Computed values

Hf2PdGa in #225 by LDA → volume per atom 17.4 Å^3/atom
Ti3InN in #221, uniaxial strain ∥ [001]: +1.5% by r2SCAN (remark: without LO-TO splitting) → top zone-centre optical mode 595 cm^-1